When a germanium dopant on a carbon site in C3N4OZr8 (space group R-3m) (1 in every 6 substituted) is calculated with DFT-HSE06, the density of states N(E) averaged over approximately E_F ± 0.4 eV is 0.235 states/eV per atom.